We ran transition-state theory with Eckart tunneling on r²SCAN-D4//ωB97X-D3(BJ) on the gas-phase abstraction W((CH3)3CN)2(N(CH3)2)2 + H → W((CH3)3CN)2(CH3NCH2)(N(CH3)2) + H2 (remark: not checked against measurements) and found that its log10 rate constant (cm3 molecule-1 s-1, 100 °C, high-P limit) is -8.9, its log10 rate constant (cm3 molecule-1 s-1, 200 °C, high-P limit) is -9.1, its log10 rate constant (cm3 molecule-1 s-1, 300 °C, high-P limit) is -9.2 and its log10 rate constant (cm3 molecule-1 s-1, 400 °C, high-P limit) is -9.3. We ran HSE06 hybrid DFT on C_O with added H near the a-SiO2/a-InGaZnO4 interface (2.5 Å into the amorphous InGaZnO4 from interface 2) (remark: one site in one model; shallow levels aren't counted; the passivant doesn't stay bonded at the defect; includes a wider rearrangement of the stack; its depth differs with its charge) and found that its stable charge state at the VBM of amorphous InGaZnO4 is 7 e and its q at EF = E_CBM of amorphous InGaZnO4 is -1 e. We ran PBEsol on HSE06 geometries on a Ti–C defect pair (Ti_{Hf}–C_{O}) in HZO (space group Pc, monoclinic) (polar orthorhombic phase, Hf and Zr in alternate (001) planes, charge -1, spin 1/2, on the O site with 2 Hf and 1 Zr at a mean 2.11 Å, about C1 symmetry, nucleus: Hf with 6 O at 2.04 to 2.27 Å and 1 C at 2.25 Å, 2.25 Å from the atom with the most spin) (remark: this charge is never the stable one) and found that its Voronoi spin population of the atom is 0.007 electrons. We ran r2SCAN meta-GGA on an In atom (neighbours O at 2.05, 2.06, 2.11, 2.14 and 2.60 Å; nearest metal Ga at 3.09 Å; 2.29 Å from the defect) at an O vacancy with one H 2.9 Å away (charge 0; as H on metal; the missing O was bonded to 2 In, 1 Ga and 1 Zn; the metals nearest to the vacant site are Ga at 1.6 Å, In at 2.2 Å, In at 2.3 Å, Zn at 2.4 Å and Ga at 3.2 Å) in amorphous In-Ga-Zn-O (In:Ga:Zn = 3:1:1) (remark: a learned potential made the glass; the structure isn't a minimum in HSE06; it may ionize in a larger cell; this form is never the stable one in HSE06) and found that its s-orbital spin population in the atom's PAW sphere is 0.002 electrons, its p component of the local spin magnetization in the PAW sphere is 0.000 electrons and its d contribution to the atomic spin moment inside the PAW sphere is 0.003 electrons. When an O atom (of a hydroxyl; neighbours Ga at 2.04 Å (which has 5 O), Zn at 2.17 Å (6 O), In at 2.36 Å (5 O); H at 0.972 Å; 0.97 Å from the defect) at interstitial H (charge +1; as a hydroxyl; nearest metals Ga at 2.5 Å, In at 2.5 Å, Ga at 2.8 Å, Zn at 2.9 Å and In at 2.9 Å) in amorphous In-Ga-Zn-O (In:Ga:Zn = 2:1:3) is calculated with r2SCAN meta-GGA (remark: such values missed their lab check; a learned potential made the glass), the ¹⁷O quadrupole coupling C_Q (eQV_zz/h) is -6.57 MHz and the asymmetry parameter of the nuclear quadrupole interaction is 0.57. When the first transition state in the aqueous cleavage of the Si-Si bond of Si(SiH3)3-SiH3 (a cluster model of silicon) by OH⁻ with N(CH3)4⁺ (3 further explicit waters, etchant at 1 mol/L, its parts already together, associative path; at this point: Si-O forms) is calculated with B3LYP-D4/C-PCM, the length of the Si–Si bond to the leaving group is 2.345 Å, the magnitude of the imaginary wavenumber is 75 cm-1, the incipient Si–O bond length is 2.102 Å and the ∠(incoming group···central atom–leaving group) is 85 degrees. When oxygen vacancy in amorphous In–Sb–O (In:Sb = 5:1) (mean over sites) is calculated with HSE06 (relaxed in HSE06) + transition-state theory with r²SCAN prefactors (remark: a learned potential made the glass; not checked against measurements), the log10(k/s⁻¹) for the lowest-barrier vacancy jump at 100 °C, q = +2 is 5.8, the log10(k/s⁻¹) for the lowest-barrier vacancy jump at 250 °C, q = +2 is 7.8 and the log10(k/s⁻¹) for the lowest-barrier vacancy jump at 400 °C, q = +2 is 9.0. When one impact of a neutral 25 eV Ar atom on tetragonal α-cristobalite SiO2(101) with single silanols (4.9 per square nanometre) and 2.5 added HCl per square nanometre (incident along the normal, on a line that passes 1.64 Å from O 0.3 Å below the top and 1.97 Å from H at the top, slab at 0 K) is calculated with r²SCAN molecular dynamics (remark: one trajectory, not a mean), the largest depth attained by Ar along the inward normal from the uppermost host atom (negative above it) is 1.50 Å, the projectile–Cl distance of closest approach is 2.68 Å, the projectile–H distance of closest approach is 1.93 Å, the projectile–O distance of closest approach is 1.82 Å and the projectile–Si distance of closest approach is 1.70 Å. When N trapped at a vacancy of C in Ta2C (space group P-3m1) (N next to 6 Ta, including the vacancy's formation, N taken from N2 gas, removed C referred to the pure element) is calculated with PBEsol on rescaled r²SCAN geometries (remark: not checked against measurements), the E_sol (no ZPE) is -1.14 eV and the dissolution energy with r2SCAN zero-point correction is -1.12 eV. We ran r²SCAN+rVV10 on rev-vdW-DF2 geometries on an ordered monolayer of the carboxylic acid C13H26O2 (R-COOH → RCOO* + ½ H2, R = dodecyl) on bare Ru(10-10) (remark: not checked against measurements; a small difference, which magnifies errors) and found that its ΔE per added molecule (3.49 → 4.36 molecules/nm², ΔE < 0 favorable) is -3.2 eV. We ran DFT-LDA on tetragonal Hf0.5Zr0.5O2:Sr,Ta (P42/nmc, 3.12% Sr and 6.25% Ta relative to all cations) (stress-free, one quasi-random Zr15Hf14Ta2SrO64 cell) (remark: the same calculation in r2SCAN+rVV10 missed its lab check; the tetragonal cell is distorted, and is tetragonal only on average) and found that its energy relative to the polar o-phase (Pca2_1) is 26.3 meV per formula unit. We ran r²SCAN+rVV10 on rock salt Al0.75Sc0.25N with Ca on 8.33% of the cation sites and Hf on 8.33% of the cation sites (stress-free, one quasi-random Al28Sc12Hf4Ca4N48 cell) and found that its Hf effective coordination number is 5.9, its mean bond distance of Hf to its bonded neighbours is 2.171 Å, its N effective coordination number is 5.5 and its mean bond distance of N to its bonded neighbours is 2.116 Å. We ran DD-PBE0 on HSE06 geometries on Ta on the Ti site in rutile (titanium dioxide) (charge 0, spin 1/2, about C2v symmetry, nucleus: Ti with 6 O at 1.92 to 2.00 Å, 3.56 Å from the atom with the most spin, mean of 2 alike) (remark: not checked against measurements; the defect's images may have set the spin's place) and found that its ⁴⁷Ti QCC is -13.7 MHz. We ran r²SCAN on PBEsol geometries on Ti36Si24N40 in amorphous form (melt-quenched) (remark: not fully relaxed; a learned potential made the glass) and found that its approximate Ti contribution to the projected density of states at the Fermi level is 87 %, its approximate Si contribution to the projected density of states at the Fermi level is 6 % and its approximate N contribution to the projected density of states at the Fermi level is 7 %. When an added F atom (bonded to 2 W at 2.10 to 2.11 Å with an angle of 100°; 2.1 Å into the monolayer WSe2 from the interface) at a Se vacancy with added 2 F (charge -1; spin moment 1 μB; 1.3 Å into the monolayer WSe2 from the interface) in a stack of amorphous HfO2 on monolayer WSe2 is calculated with HSE06 on HSE06+D3(BJ) geometries (remark: one small model of the interface), the fluorine partial atomic charge (IAO scheme, ground state) is -0.48 e. We ran HISS on a S–Pt defect pair (S_{Si}–Pt_{Si}) in silicon (net spin 1 μB at charge +1 and 2 μB at charge 0) (remark: the spin is unsure; this method missed its lab check) and found that its transition level ε(1+/0) measured from the VBM is 0.85 eV and its transition level ε(1+/0) measured down from the CBM is 0.57 eV. When an O atom (bonded to 4 In at 2.05 to 2.39 Å) in amorphous In-Ga-Zn oxide (In:Ga:Zn = 3:2:1) (defect-free, quenched sample 7) is calculated with r²SCAN with semicore states (remark: such values missed their lab check; a learned potential made the glass), the ¹⁷O quadrupole coupling C_Q (eQV_zz/h) is -2.94 MHz. When the product complex of the gas-phase ligand exchange Rh(hfac)(CO)2 + SiH2I2 → RhI(CO)2 + SiH2IOC(CF3)(CHC(CF3)(O)) (singlet; hfac: hexafluoroacetylacetonate) is calculated with ωB97X-D3(BJ), the interatomic distance R(Rh-O) for the bond cleaved during the reaction is 4.30 Å, the Rh-O MBO (bond broken on reaction) is 0.00, the interatomic distance R(Si-I) for the bond cleaved during the reaction is 3.18 Å, the Si-I MBO (bond broken on reaction) is 0.27, the r_Rh–I (bond formed during the reaction) is 2.63 Å and the Mayer bond order of the Rh–I bond formed in the reaction is 0.65. We ran RPBE on hafnium volume diffusion in crystalline fcc rhodium (remark: the same calculation in r2SCAN missed its lab check) and found that its substitutional hafnium energy relative to the most stable hafnium state there is 0.00 eV and its energy of the Hf–vacancy complex on Rh sites above the most stable Hf configuration there is 1.57 eV. When the dissociation of adsorbed CHCHCHCHCCH into adsorbed CHCCHCHCHC and H on the N/Ti-terminated TiN(100) surface is calculated with optB88-vdW//rev-vdW-DF2 (remark: not checked against measurements), the reaction energy with each species adsorbed separately is 0.87 eV. When B1 MgO in which 2 Mg atoms are replaced by Sc and 2 more by Li, in 16 formula units (lowest arrangement found, stress-free, space group C2/m, pseudocubic axes a ≤ b ≤ c) is calculated with r²SCAN+rVV10 (remark: this method missed its lab check), the soft-mode frequency along the a axis is 361 cm-1, the soft-mode frequency along the b axis is 383 cm-1, the soft phonon frequency for polarization along c is 383 cm-1, the relative contribution of the soft mode to the lattice dielectric constant along a is 0.11, the ratio of the soft-mode dielectric strength to the ionic permittivity along b is 0.20 and the soft-mode share of the c-axis lattice permittivity is 0.20. We ran optB88-vdW//rev-vdW-DF2 on c-[CH(O)CH2CH2CHCHCH2CH2CH]* + O* → c-[CCH(O)CH2CH2CHCHCH2CH2]* + OH* on Ir(100) (remark: the same calculation in rev-vdW-DF2 missed its lab check) and found that its energy barrier measured from the isolated adsorbed reactants is 0.67 eV. We ran HSE06 hybrid DFT on interstitial B near the interface of HfO2/SiO2 on Si(001) (model 2) (0.0 Å into the amorphous SiO2 from interface 3, the second interface of SiO2 with HfO2, bonded to 2 O at charge +3, bonded to 2 Hf + 1 O at charge -1) (remark: one site in one model; one charge is only metastable; includes a wider rearrangement of the stack; the defect moves or rebonds away from this site; not converged with the cell's size; its depth differs with its charge; this method missed its lab check) and found that its ε(+2/+1) − E_VBM, Si is -1.71 eV, its energy from the +2/+1 defect level up to the conduction band minimum of silicon is 2.84 eV, its (+2/+1) charge transition level above the a-HfO2 VBM is 1.03 eV, its (+2/+1) charge transition level below the CBM of amorphous HfO2 is 4.52 eV, its (+2/+1) charge transition level above the a-SiO2 VBM is 1.87 eV and its (+2/+1) charge transition level below the CBM of amorphous SiO2 is 5.60 eV. We ran DD-PBE0 on HSE06 geometries on a Zn–N defect pair (Zn_{In}–N_{O}) in bixbyite indium oxide (space group Ia-3, cubic) (charge +2, spin 1, on the In site with 6 O at a mean 2.19 Å, about C1 symmetry, nucleus: O with 1 N at 1.26 Å, 1.26 Å from the atom with the most spin) and found that its isotropic ¹⁷O HFCC is -25.8 MHz, its anisotropic part b of the ¹⁷O hyperfine interaction (A∥ = a_iso + 2b) is 26.2 MHz, its eQV_zz/h at the ¹⁷O nucleus is -7.43 MHz and its Voronoi spin population of the atom is 0.575 electrons. We ran rev-vdW-DF2 on the reaction Al(acac)I* → AlI* + acac* on Al/Cu-terminated η2-CuAl(001) (axes b < c < a) (acac: acetylacetonate) (remark: this method puts whole depositions too far uphill) and found that its reaction energy with each species adsorbed separately is 1.01 eV. When a C atom (in C6H18N3Ti; bonded to 3 H and N; one of 6 alike) of the adsorbed product of the step O-H* + Ti(NMe2)4 → O-Ti(NMe2)3* + HNMe2 on Ge(100)-(2×1) slab with one OH at the same end of every dimer in a row and one H at the opposite end (coverage 0.78 per nm²) is calculated with PBEsol ΔSCF on r²SCAN+rVV10 geometries (remark: not checked against measurements; the product may have lower forms), the C 1s core-level shift vs. C bonded to 3 H and N in gas-phase Ti(NMe2)4, averaged over 8 such atoms is -1.00 eV. When the (O_Te)_2 complex on adjacent sites across the thickness of a free-standing 2H-MoTe2 single layer is calculated with r²SCAN+rVV10 (remark: a lower bound, as the guest's own compounds aren't counted; not checked against measurements), the E_f (q = 0, Mo-rich, μ_O from O2 gas) is -4.76 eV and the E_f (q = 0, Te-rich, μ_O from O2 gas) is -4.09 eV. When an O atom (neighbours Ga at 1.89 Å (which has 4 O), Zn at 1.95 Å (4 O), Ga at 1.95 Å (5 O); 2.87 Å from the defect) at an O vacancy (charge +2; the missing O was bonded to 1 In, 1 Ga and 2 Zn; nearest metals Zn at 2.6 Å, Zn at 2.9 Å, Ga at 3.1 Å, In at 3.1 Å and In at 3.4 Å) in amorphous In-Ga-Zn-O (In:Ga:Zn = 3:1:2) (1 eV broadening, energy scale calibrated to ZnO's measured peak) is calculated with r²SCAN with half a core hole (remark: not checked against measurements; a learned potential made the glass; includes a lasting rearrangement of the glass), the cross section at the 1st of 2 maxima in the O K-edge NEXAFS spectrum is 1.25 Mb and the σ_abs at O K-edge peak 2 of 2 is 0.46 Mb. We ran PW6B95-D3(BJ)//ωB97X-D3(BJ) on the reactant complex of the gas-phase ligand exchange Ru(CH3)Cp(CO)2 + Zn(C2H5)2 → Ru(C2H5)Cp(CO)2 + Zn(C2H5)(CH3) (singlet) (remark: not checked against measurements) and found that its ΔH(298 K) relative to separated reactants is -21.8 kJ mol⁻¹. We ran r2SCAN meta-GGA on a Si–Al defect pair (Si_{Ga}–Al_{Ga}) in gallium nitride (charge +1, Cs symmetry, local vibrational mode: the 6th highest of 9 found about its light atoms, in a phonon gap) (remark: further local modes may be missing) and found that its proportion of the vibrational mode's kinetic energy localised on the silicon of the defect is 0.25, its proportion of the vibrational mode's kinetic energy localised on the aluminum of the defect is 0.23, its highest single-atom kinetic energy fraction of the mode among 3 N neighbors at 1.78 Å from the defect Si atom is 0.07, its fractional contribution to the mode's kinetic energy from the 2nd largest contributor of 3 nitrogen atoms 1.78 Å from the defect's silicon is 0.06, its kinetic energy distribution (KED) fraction for the more strongly contributing of 2 N atoms located 1.88 Å from the defect Al is 0.04 and its mode kinetic energy fraction on N at 1.88 Å from the defect Al atom (lower value of 2 such neighbors) is 0.03. When Na solute in niobium (space group Im-3m, cubic) is calculated with PBEsol on r²SCAN geometries (remark: the same calculation in r2SCAN missed its lab check on differences between solutes), the equilibrium activation energy for diffusion by the vacancy mechanism, relative to its most stable site is 3.02 eV. We ran PBEsol on rescaled r²SCAN geometries (VASP) on Ge on Sc's site at the antiphase boundary on (111) in Al3Sc (space group Pm-3m) (with a shift of 1/2[1-10], relative to its site in the bulk) (remark: not checked against measurements; the reference site may not be converged) and found that its site energy at 1.2 Å from the fault center with 11 Al and 1 Sc neighbors is -0.958 eV and its E_seg (3.5 Å from the fault midplane, coordinated by 12 Al) is -0.325 eV.